Computed values

## (110) Pd4RhY5 surface (P4/mmm), 4.9 Å thick
hybrid DFT (HSE06) results
computed band gap: 0.0 eV